Calculated properties

1. VSnS4 (P21/c): vdW-DF-cx (remark: doubtful: it includes the strain energy of another functional's geometry) formation energy from the elements -0.61 eV atom⁻¹
2. lead orthogermanate (Pb2GeO4) (Fddd): hybrid DFT (HSE06) calculated band gap 3.15 eV